{"formula": "Rh", "sg": "Fm-3m", "case": "step along [001] on the (110) surface, unreconstructed, one layer high, from the vicinal (210) surface with terraces 4.0 Å wide", "xc": "LDA on rescaled PBEsol geometries", "remark": "the same calculation in r2SCAN+rVV10 missed its lab check", "energy to form one repeat length of step edge [meV]": 322, "step energy per unit length [meV/Å]": 85.9}